| Compound | Space group | System | Theory | Remark | Mean electron effective mass [electron masses] |
|---|---|---|---|---|---|
| Zr₃SiO₈ | Amm2 | - | LDA | doubtful | 1.28 |
| Ga2Al2B3As7 | I-4m2 | at 10 GPa | PBEsol | - | 0.55 |
| Cs₂SnPbCl₆ | P4/mmm | - | PBEsol | - | 0.19 |
| RuO4 | C2/c | - | LDA | - | 2.90 |
| Na2TaNbO6 | R3 | +1% biaxial strain in the (0001) plane | r2SCAN | - | 0.73 |
| ordered Cd₀.₂₅Zn₀.₇₅O | Cm | -1% (100) biaxial strain | PBE+D3 | - | 0.08 |
| ordered Mg₀.₂Zn₀.₈O | I-4m2 | +1% (110) biaxial strain | WC | - | 0.19 |
| LaBiAl₂O₆ | P4/nbm | - | mBJ | doubtful | 0.53 |
| HfGeO₄ | P-42₁m | +2.4% (001) biaxial strain | PBEsol | - | 0.39 |
| GeHf₂N₄ | I-42d | - | PBE | - | 0.57 |
| Na2H6SnSe6 | - | sheet | PBEsol | - | 0.60 |
| AlPb₂TaO₆ | Pmm2 | - | r2SCAN | doubtful | 0.46 |
| ordered Sn₀.₁₂₅Si₀.₈₇₅C | P3m1 | - | GLLB-SC | - | 0.40 |
| KNa₂AuO₂ | I4mm | - | r2SCAN | - | 1.02 |
| ordered W₀.₂₅Mo₀.₇₅Se₂ | Pmm2 | - | r²SCAN+rVV10 | doubtful: the result may have an error that comes from the set-up or the analysis | 0.88 |
| BaPbSr₂Hf₄O₁₂ | I4/mmm | +1% (001) biaxial strain | PBEsol | - | 0.77 |